DFT results

TaSbNbVO10 (No. 6) | revPBE (remark: doubtful: it includes the strain energy of another functional's geometry) | ΔE_f: -2.00 eV per atom
In2PAs (No. 198) | DFT-PBE | ΔE_f: -0.11 eV per atom
HfZr (No. 187) | DFT-PBEsol (remark: doubtful: it includes the strain energy of another functional's geometry) | ΔE_f: 0.01 eV per atom
TaNbAsP (No. 44) | DFT-PBEsol | ΔE_f: -0.87 eV per atom